Calculated properties

Task: estimate the TASK result for N_i point defect near the SiO2-on-Si3N4 interface (defect bonded to 1 N and 1 Si at q = +1 and to 1 N and 2 Si at q = -1, located in amorphous Si3N4 1.3 Å from interface 1) (remark: one site in one model; the same calculation in HSE06 missed its lab check).
Answer: trap energy E_T − E_V for the 0/-1 transition, with respect to the a-Si3N4 valence band 2.10 eV